Simulation summary

When Re on Si's site in 4H-SiC (P63mc) (4H polytype, charge 0, spin 1/2, on the hexagonal site of Si, about Cs symmetry) is calculated with DD-PBE0 on HSE06 geometries (remark: a mean over unlike nuclei or directions), the net spin on all the C atoms is 0.14 electrons, the net spin on all the Re atoms is 0.71 electrons and the net spin on all the Si atoms is 0.14 electrons.